DFT results

| crystal | case | method | portion of the band attributable to the stated motion [%] |
|---|---|---|---|
| α-cristobalite SiO2(101) with 4.9 single silanols per nm² | band of the bend of OH bonded to Si (mixed with the Si-O stretch of OH bonded to Si; motion of the slab's own bonds; the 3rd highest in wavenumber of 3 such; one mode per cell) at the reacting site before the step B-O-H* + HfCl4 → B-O-HfCl3* + HCl (earlier: BCl3 binds at O-H and loses Cl as HCl, then H2O replaces the grafted group's Cl with OH, releasing HCl (twice)), 1.6 nm² cell | r2SCAN+rVV10 | 47 |